Calculations on SrCaGa4O8 in Imm2 with r²SCAN yield a lattice thermal conductivity along a at 300 K by the Boltzmann equation in r2SCAN of 1.64 W/(m K), a lattice thermal conductivity along b at 300 K by the Boltzmann equation in r2SCAN of 1.54 W/(m K), a lattice thermal conductivity along c at 300 K by the Boltzmann equation in r2SCAN of 1.67 W/(m K), a free path beyond which half of the heat is carried at 300 K by the Boltzmann equation in r2SCAN of 5.0 nm, a mean lattice thermal conductivity with one isotope of each element at 300 K by the Boltzmann equation in r2SCAN of 1.62 W/(m K) and a share of the heat-carrying phonons' scattering that is by four-phonon collisions at 300 K by the Boltzmann equation in r2SCAN of 24.1 %.
With r²SCANh, we obtain for rhombohedral lithium nitrate (LiNO3) in R-3c, rhombohedral a volume of 9.4 Å³/atom.
Calculations on monoclinic Mo3 Si4 Tm2 (110) in P2_1/c, monoclinic with r²SCAN yield a surface energy of 2.15 J/m2.
Calculations on BaSr2O3 in Immm (wavelength: 248, thickness: 2000, diameter: 80, bias: 5, gap: HSE06, bands: semilocal) with AMSET (on r²SCAN's bands) yield a mobility of electrons in the photodiode of 28.5 cm²/(V s) and a mobility of holes in the photodiode of 6.3 cm²/(V s).